Calculated properties

formula & case & functional & remark & EB(O 1s) (adsorbate-free surface E_vac = 0, calibrated to one experimental line) [eV] & O 1s BE shift from the substrate signal [eV] \\
\hline
dried amorphous SiO2, with strained, exposed Si and 1.4 free OH per nm² & O atom (in C2H3O2; bonded to C) of reacted acetic acid (split into C2H3O2 (on Si) and H (on O)), coverage 0.69 per nm² & PBEsol ΔSCF on r2SCAN+rVV10 geometries & its lab check passed, but had no case like this; one small patch, and a learned potential made the glass; the surface is metastable, as it has a lower form; other products may be lower & 538.16 & -0.02 \\